formula, case, functional, remark, minimum He ion energy to give the threshold recoil [eV], minimum Ne ion energy to give the threshold recoil [eV], minimum Ar ion energy to give the threshold recoil [eV], minimum Kr ion energy to give the threshold recoil [eV], minimum Xe ion energy to give the threshold recoil [eV], minimum electron energy to give the threshold recoil [keV]
"(111) surface of copper, initially bare, with 4.6 hydrogen atoms added per square nanometer", "recoil ejection of Cu from the surface, kick along the outward normal to the Cu atom, which has 9 Cu-Cu and 2 Cu-H bonds to the surface and lies 0.91 Å below the highest atom, 0.66 nm² cell at 0 K", r2SCAN molecular dynamics, "this method missed its lab check on differences between elements' cohesive energies; it passes close to another atom; from the kinematics of one elastic head-on hit from behind, so not a sputtering threshold", 23.9, 7.28, 5.62, 5.43, 6.06, 136